First-principles data

When ScGa4Al3N8 (Pm, No. 6) is calculated with PET-OMat-S (machine-learned potential), the bulk modulus B is 169 GPa.